Computed values

compound	case	functional	change in zero-point energy from the separated reactants to the product [eV]
F-Si(100) surface (2×1, 1 F on each dimer atom)	etch step (*O)(*Si)(*SiF)SiF + F2(g) → (*O)(*SiF)SiF2 + *SiF (F2 breaking the Si-Si back bond; O inserted in one of its back bonds), 1.18 nm² supercell	r2SCAN+rVV10	0.08